DFT results

crystal; space group; case; functional; remark; result
HfSn3S4Se4; P3m1, trigonal; neutral missing Sn atom (v_Sn) (site 2 of 3), supercell of 36 atoms; r2SCAN+D3(BJ); -; "average nearest-neighbor outward relaxation at the defect site -0.194 Å; displacement d_max of the most displaced host atom 1.644 Å"
La4Sn3PbO4; I4mm, tetragonal; -; r²SCAN; -; mixing energy relative to LaSnO and LaPbO in the P4/nmm structure 1.793 meV atom⁻¹
ZrPt2S3Se3; P3m1, trigonal; -; optB88-vdW; -; "computed largest energy gap near the Fermi level 0.338 eV; computed ε(lowest unoccupied) − ε(highest occupied) 0.338 eV"
Ta3IrRh2; P4/mmm, tetragonal; -; GGA-PBEsol; -; "elastic stiffness constant C33 461.0 GPa; elastic stiffness constant C44 128.2 GPa; isotropic Poisson ratio (VRH) 0.332; longitudinal wave speed cL in a polycrystal 4.935 km/s; polycrystalline transverse sound velocity 2.474 km/s; θD from the mean sound velocity 331.6 K"
Na2LaYSe4; P2/m, monoclinic; Br atom occupying a Se lattice site (Br_Se) (next to 1 La, 3 Na and 2 Y), 1 out of 16; r²SCAN; doubtful; "net spin magnetization integrated over the cell 0.352 μB; maximum local spin moment 0.034 μB"
Mg3ZnAl; C2/m; (110) surface, 8.4 Å film; r²SCAN; -; work function φ 3.6 eV
MnZnF4; P21/c; (010) surface, 4.8 Å film; PBEsol+SOC; "not the ground state; doubtful: it includes the strain energy of another functional's geometry"; surface energy 0.5 J m-2
Hf2TeSe5; Pm, monoclinic; -; HSE06+D3(BJ); -; formation enthalpy -1.1 eV per atom
Fe4RhPd4; I4/mmm; (110) surface, 11.2 Å film; GGA-PBEsol; -; "electronic density of states near the Fermi level (within about 0.2 eV) 1.077 states/eV per atom; spin polarisation near the Fermi level -60.36 %; maximum local spin moment 3.167 μB"
ZnCdSe2; Pmn21, orthorhombic; -; PET-MAD-S 1.6 (machine-learned potential); -; mixing energy relative to ZnSe and CdSe in the P42/mnm structure 15.66 meV atom⁻¹
Sc4O; Cmce, orthorhombic; (110)-oriented surface, 8.4 Å slab; EV93; -; computed band-gap energy 0.0 eV
BaSrAl4S8; C222; -; OFR2; -; "orientationally averaged effective hole mass (harmonic average) 0.980 m_0; mixing energy relative to BaAl2S4 and SrAl2S4 in the Cccm structure 1.513 meV atom⁻¹"